Q: What does HSE06 on r2SCAN geometries give for an O atom (neighbours Zn at 1.98 Å (which has 4 O), Zn at 2.02 Å (4 O), In at 2.17 Å (5 O), In at 2.18 Å (6 O); 2.42 Å from the defect) at interstitial H (charge 0; as H on metal; nearest metals Zn at 1.8 Å, Zn at 1.8 Å, Zn at 3.4 Å, Zn at 3.4 Å and Ga at 3.5 Å) in low-density non-crystalline InGaZnO₄ (mass density 5.53 g/cm³) (remark: a learned potential made the glass; this form is never the stable one in HSE06)?
A: The s-channel spin population in the atom's projector augmented-wave sphere is 0.005 electrons and the p component of the local spin magnetization in the PAW sphere is 0.071 electrons.